First-principles data

formula; symmetry; case; theory; remark; result
CaHN; I4mm, No. 107; -; DFT-PBEsol; -; formation energy -0.85 eV per atom
MgPd₂SrZn₂; P-3m1, No. 164; -; PET-OMat-S (machine-learned potential); -; bulk modulus 54 GPa
Ta2NbC3; Amm2; -; SevenNet-l3i5 (machine-learned potential); -; volume 11.7 Å³ per atom
AuRh₂Ti₃; P4/mmm, No. 123; -; DFT-PBEsol; -; lowest optical phonon at the zone centre (negative if imaginary) 65.71 cm⁻¹
Fe₂OsRuSi₄Sr₂; C222, No. 21; -; MACE-MPA-0 (machine-learned potential); not the ground state; volume 18.0 Å³ per atom
Cs2RbAsF6; Fm-3m; -; hybrid DFT (HSE06); -; calculated band gap 5.75 eV
Al₃La₃PdSi₂; P-62m, No. 189; -; HSE03; -; calculated band gap 0.00 eV
GaIr₂Sc₃; P4/mmm, No. 123; -; DFT (r2SCAN); -; "density 9.465 g/cm³; mean distance to the nearest neighbour 2.796 Å; lattice constant a 3.228 Å; lattice constant c 9.915 Å; mean distance from the Ga site to its 14 nearest neighbours 3.038 Å"
Cs₃FH₂; Immm, No. 71; +1.5% (001) biaxial strain; r2SCAN+D3(BJ); -; calculated smallest direct gap 3.206 eV
ScCuRhSi2; F222; -; LAK; -; density of states within about 0.4 eV of the Fermi level 0.529 states/eV per atom
Cd₂OTe; Pnma, No. 62; -; SevenNet-l3i5 (machine-learned potential); without LO-TO splitting; highest zone-center phonon frequency 372 cm⁻¹
As₂BaO₈Zr; C2/m, No. 12; -; DFT-PBEsol; -; volume 15.9 Å³ per atom
Al₂As₂GaSb; I-4m2, No. 119; uniaxially strained by +2.25% along [100], zero transverse strain; GW (G0W0 from PBEsol); -; calculated smallest direct gap 1.509 eV
ordered Mg₀.₂₅Cd₀.₅Zn₀.₂₅O; Cm, No. 8; -; DFT-PBEsol; -; bulk modulus 116 GPa
AlAs₂Ga₂P; I-4m2, No. 119; -; DFT (r2SCAN); doubtful; mean electron effective mass 0.33 electron masses
Se₂Si; Ibam, No. 72; at 6 GPa; HSE06+D3; -; calculated smallest direct gap 2.607 eV